Calculations on CsAcO2 in P63/mmc with GGA-PBEsol yield a static dielectric constant κ of 18.
Calculations on Pt3TeS3Se2 in No. 8 with HSE06+D3(BJ) yield a D(E) averaged from about 0.2 eV below to about 0.2 eV above E_F of 0.127 states/eV per atom.
Calculations on RuPt2Al4 in R-3m (+2% uniaxial strain along [0001]) with r2SCAN+SOC yield a D(E) averaged from about 0.2 eV below to about 0.2 eV above E_F of 0.251 states/eV per atom.
Calculations on Sn3GeS2Se6 in P3m1 with r2SCAN+D3(BJ) yield a hole eff. mass (directional harmonic avg.) of 0.567 mₑ.
Calculations on Ca3Al2Te6 (calcium aluminum telluride) in No. 146 with r2SCAN+rVV10 yield an E_form of -1.0 eV/atom.
With TM, we obtain for CdZn3Hg2S5Se in Cm (+2.4% biaxial strain in the (001) plane) a calculated direct band gap of 0.577 eV.
With r²SCAN, we obtain for CuFe2IO6 in No. 146 a volume per atom of 11 Å3/atom.
Calculations on ZrMn2Co2Cu in Imm2 with GGA-PBEsol (remark: not the ground state) yield a bulk elastic modulus of 188 GPa.
With r²SCAN, we obtain for ZrTiNbN3 (zirconium titanium niobium nitride) in No. 107 a unit cell dimension a of 3.132 Å, a c-axis lattice parameter of 13.30 Å, a ρ of 6.978 g/cc, a nearest-neighbor distance averaged over all atoms of 2.139 Å and an average distance from Zr to its 6 nearest neighbors of 2.218 Å.
With PBEsol+DMFT, we obtain for PtNi5 intermetallic in No. 187 a largest long-lived d-shell local moment in the paramagnetic state of 0.428 Bohr magnetons, an instantaneous d-shell moment (maximum over sites) of 1.050 Bohr magnetons and a quasiparticle mass renormalization of 2.437.
Calculations on ZrMn2O6 (zirconium manganese oxide) in No. 162 (at 7.5 GPa) with r2SCAN+rVV10 (remark: not the ground state) yield a volume per atom of 10 Å3/atom.
With GGA-PBEsol, we obtain for Ge3C in No. 164 an E_form of 0.6 eV/atom.